{"compound": "NaLiNb2O6", "space_group": "R3, #146", "method": "AM05", "mixing enthalpy with respect to R3c LiNbO3 and R3c NaNbO3 [meV atom⁻¹]": 15.82}